{"formula": "substitutional defect Al_S in an unsupported 2H-MoS2 sheet one monolayer thick", "xc": "dielectric-dependent range-separated hybrid r2SCAN", "remark": "such values missed their lab check", "transition level above valence band (+1/0) [eV]": 0.72, "transition level below conduction band (+1/0) [eV]": 2.03, "transition level relative to the vacuum level (+1/0) [eV]": -5.93, "transition level above valence band (0/-1) [eV]": 1.96, "transition level below conduction band (0/-1) [eV]": 0.80, "transition level relative to the vacuum level (0/-1) [eV]": -4.70}
{"formula": "alpha-Al2O3", "sg": "R-3c", "case": "N on O's site next to N on O's site, in its lowest form at each charge", "xc": "DFT-HSE06", "remark": "not checked against measurements", "transition level above valence band (+1/0) [eV]": 2.34, "pressure coefficient of the transition level's height above the valence band (+1/0) [meV/GPa]": -11, "pressure coefficient of the transition level's depth below the conduction band (+1/0) [meV/GPa]": 62}
{"formula": "interstitial In impurity in carbon-doped silicon oxide (SiCOH) with 2 CH3 per 3 Si", "case": "average of the lowest-energy sites of the cells", "xc": "HSE06 on r2SCAN geometries", "remark": "not checked against measurements; the glass is a bond-switching model", "transition level above valence band (+2/+1) [eV]": 0.02, "transition level above valence band (+1/0) [eV]": 5.17}
{"formula": "C", "sg": "Fd-3m, No. 227", "case": "point defect Cu_C, spin magnetic moments of 2 and 3 μB in charge states +1 and 0, respectively", "xc": "DFT-HSE06", "remark": "the spin is unsure", "transition level above valence band (+1/0) [eV]": 0.83, "transition level below conduction band (+1/0) [eV]": 4.46}
{"formula": "zinc-blende AlAs", "sg": "F-43m", "case": "H on As's site", "xc": "G0W0@r2SCAN + r2SCAN relaxation energies", "remark": "a charge may not be stable; not converged with the cell's size; not checked against measurements", "transition level above valence band (0/-1) [eV]": 1.92, "transition level above valence band (-1/-2) [eV]": 2.08}
{"formula": "polar orthorhombic ZrO2", "case": "point defect S_O, at the 4a Wyckoff position with 3 Zr + 1 O neighbours, average distance 2.23 Å", "xc": "r2SCAN with HSE06 band edges", "remark": "an unsure finite-size correction; the host's gap may be too narrow", "transition level above valence band (+4/+2) [eV]": 1.43, "transition level below conduction band (+4/+2) [eV]": 4.07}
{"formula": "3C-SiC", "sg": "F-43m", "case": "Cr on C's site", "xc": "DD-RSH-CAM", "remark": "less sure for a partly filled d or f shell; this method missed its lab check", "transition level above valence band (+3/+2) [eV]": 0.70, "transition level below conduction band (+3/+2) [eV]": 1.75, "transition level above valence band (+2/+1) [eV]": 0.97, "transition level below conduction band (+2/+1) [eV]": 1.47}
{"formula": "ordered Hf0.5Zr0.5O2", "sg": "Cmmm, No. 65", "case": "point defect N_i", "xc": "r2SCAN with HSE06 band edges", "remark": "a lower state may be missing; a charge may not be stable; the host's gap may be too narrow", "transition level above valence band (+2/+1) [eV]": 1.59, "transition level below conduction band (+2/+1) [eV]": 3.71, "transition level above valence band (+1/0) [eV]": 1.83, "transition level below conduction band (+1/0) [eV]": 3.47, "transition level above valence band (0/-1) [eV]": 2.00, "transition level below conduction band (0/-1) [eV]": 3.29}
{"formula": "beta-Si3N4", "sg": "P63/m", "case": "interstitial Ir, net spin 1 μB at charge +2 and 2 μB at charge +1", "xc": "DD-r2SCAN", "transition level above valence band (+2/+1) [eV]": 1.88, "transition level below conduction band (+2/+1) [eV]": 5.07}
{"formula": "substitutional defect Ti_W in an unsupported 2H-WS2 sheet one monolayer thick", "xc": "DFT-HSE06", "remark": "depends on the cell's size; such values missed their lab check", "transition level above valence band (+1/0) [eV]": -0.09, "transition level below conduction band (+1/0) [eV]": 2.45, "transition level relative to the vacuum level (+1/0) [eV]": -6.20}
{"formula": "oxygen interstitial (O_i) in low-density amorphous InGaZnO4, density 5.53 g/cc", "case": "at a site where it rests at charge 0 as a peroxide ion, with O bonded to Zn at 2.00 Å, In at 2.12 Å, Zn at 2.35 Å, In at 2.64 Å, and O bonded to In at 2.09 Å", "xc": "DFT-HSE06", "remark": "a learned potential made the glass; not checked against measurements, and a related check on crystals missed; one site in one model", "transition level above valence band (0/-2) [eV]": 1.01}
{"formula": "cubic Y2O3", "sg": "Ia-3, No. 206", "case": "point defect Si_i", "xc": "G0W0@r2SCAN + r2SCAN relaxation energies", "remark": "a lower state may be missing; a charge may not be stable; the host's gap may be too narrow; a doubtful quasiparticle; not converged with the cell's size; not checked against measurements", "transition level above valence band (0/-1) [eV]": 5.29}